With r2SCAN meta-GGA, we obtain for BeSe2Zn [P-4m2, #115] an energy relative to the Pmn21 phase of 6.40 meV per atom.